Computed values

1. amorphous (SiO₂)₀.₆₆₇(K₂O)₀.₂(B₂O₃)₀.₀₆₇(P₂O₅)₀.₀₆₇: DFT-r2SCAN (remark: a learned potential made the glass) static dielectric constant 5.55
2. amorphous Zn63W20Si17 oxide: DFT-r2SCAN (remark: a learned potential made the glass) static dielectric constant 10.6
3. amorphous La50Zr50 oxynitride with 30% N: r²SCAN with HSE06's shift (remark: a learned potential made the glass) calculated Tauc gap 3.37 eV, RI at 633 nm 2.329
4. amorphous Si₀.₉₁Sr₀.₀₉O₀.₅₈₈N₀.₈₈₂: DFT-r2SCAN (remark: a learned potential made the glass) static dielectric constant 7.25
5. amorphous Hf₀.₈₃Lu₀.₁₂Al₀.₀₅O₀.₇₆₆N₀.₇₆₆: DFT-r2SCAN (remark: a learned potential made the glass) static dielectric constant 24.0
6. amorphous Ge₂₁.₅As₂₄S₅₄.₅: DFT-HSE06 (remark: a learned potential made the glass) calculated band gap excluding tail states 2.58 eV
7. amorphous Ge30P10Te43Se17: r²SCAN with HSE06's shift (remark: a learned potential made the glass) RI at 1550 nm 4.039
8. amorphous Pb50Bi30Ba20 oxide: r²SCAN+rVV10 (remark: a learned potential made the glass) material density 7.598 g/cm^3, Young's modulus 30.8 GPa, mean cationic coordination number ⟨CN⟩ 4.31, average bond length 2.385 Å, formation energy E_f -1.54 eV/atom
9. amorphous As5Se90S5: r²SCAN with HSE06's shift (remark: a learned potential made the glass) RI at 1550 nm 2.675
10. amorphous (SiO₂)₀.₇₄₅(GeO₂)₀.₁₉₁(B₂O₃)₀.₀₆₄: DFT-r2SCAN (remark: a learned potential made the glass) static dielectric constant 4.14
11. amorphous (La₂O₃)₀.₃₃₃(TiO₂)₀.₄₁₃(HfO₂)₀.₂₅₃: r²SCAN+rVV10 (remark: a learned potential made the glass) material density 6.302 g/cm^3, Young's modulus 97.8 GPa, mean cationic coordination number ⟨CN⟩ 6.57, average bond length 2.289 Å, formation energy E_f -3.66 eV/atom
12. amorphous Si₀.₃₅Y₀.₃₄Al₀.₃₁O₁.₂₁₈N₀.₃₀₅: DFT-r2SCAN (remark: a learned potential made the glass) static dielectric constant 10.9
13. amorphous (SiO₂)₀.₉₀₇(B₂O₃)₀.₀₉₃: r²SCAN+rVV10 (remark: a learned potential made the glass) material density 2.191 g/cm^3, Young's modulus 54.6 GPa, mean cationic coordination number ⟨CN⟩ 3.82, average bond length 1.585 Å, formation energy E_f -2.90 eV/atom
14. amorphous La45Si33Al22 oxide: DFT-r2SCAN (remark: a learned potential made the glass) energy of formation -3.368 eV/atom
15. amorphous Ge₃₃Se₆₇: r²SCAN+rVV10 (remark: a learned potential made the glass) material density 4.083 g/cm^3, Young's modulus 15.2 GPa, mean coordination number 2.66, average bond length 2.381 Å, formation energy E_f -0.191 eV/atom
16. amorphous Si₀.₆₂Y₀.₂₂Al₀.₁₆O₁.₂₀₇N₀.₄₀₂: DFT-r2SCAN (remark: a learned potential made the glass) static dielectric constant 8.87
17. amorphous Si59Al35Y6 oxynitride with 30% N: r²SCAN+rVV10 (remark: a learned potential made the glass) material density 2.970 g/cm^3, Young's modulus 136 GPa, mean cationic coordination number ⟨CN⟩ 4.21, average bond length 1.784 Å, formation energy E_f -2.46 eV/atom
18. amorphous Ge₁₆Si₁₇Te₆₇: DFT-r2SCAN (remark: a learned potential made the glass) static dielectric constant 16.0
19. amorphous Ge₄₇Sb₂₃S₃₀: r²SCAN with HSE06's shift (remark: a learned potential made the glass) RI at 1550 nm 4.530
20. amorphous Zr78Nb17Al5 oxide: DFT-r2SCAN (remark: a learned potential made the glass) static dielectric constant 21.5
21. amorphous Ga₁₆Ge₃₂Se₅₂: r²SCAN with HSE06's shift (remark: a learned potential made the glass; this method failed a lab check: Tauc gap, between like materials) calculated Tauc gap 1.02 eV
22. amorphous silicon yttrium aluminum oxide (Y/(Si+Y+Al) = 0.3, Al/(Si+Y+Al) = 0.29): DFT-HSE06 (remark: a learned potential made the glass) calculated E_gap (incl. tail states) 5.58 eV
23. amorphous (Ga₂O₃)₀.₁₉(SiO₂)₀.₃₃₃(WO₃)₀.₂₃₈(ZnO)₀.₂₃₈: r²SCAN+rVV10 (remark: a learned potential made the glass) material density 4.630 g/cm^3, Young's modulus 61.3 GPa, mean cationic coordination number ⟨CN⟩ 4.34, average bond length 1.818 Å, formation energy E_f -2.26 eV/atom
24. amorphous B₃₂C₆₃H₅ (at.%, ρ = 2.732 g/cm³): r²SCAN+rVV10 (remark: a learned potential made the glass) Young's modulus 434 GPa, mean coordination number 3.89, average bond length 1.578 Å, formation energy E_f 0.456 eV/atom, calculated pressure 11 GPa